- low-density amorphous InGaZnO4 (5.24 g/cm³), O atom (bonded to 1 In, 1 Ga and 1 Zn; 3.07 Å from the defect) at an O vacancy (charge 0; the missing O was bonded to 2 Ga and 1 Zn; nearest metals Ga at 1.5 Å, Ga at 1.6 Å, Zn at 1.9 Å, Zn at 3.1 Å and Ga at 3.7 Å): r2SCAN (remark: not checked against measurements; a learned potential made the glass; with the core hole its sign may differ) initial-state O 1s binding-energy shift (relative to its element's mean in the defect-free film) -0.45 eV, initial-state O 1s binding-energy shift (relative to the same atom without the defect) 0.06 eV